Calculated properties

At the LDA level, SnO [Pmn2<sub>1</sub>, orthorhombic] ((001) in-plane biaxial strain of +2%, no out-of-plane cell relaxation) (remark: doubtful: it relaxed to a cell whose proportions differ from the given one's by over 8%; without LO-TO splitting) shows a highest-frequency Γ mode without LO–TO splitting of 482 cm^-1.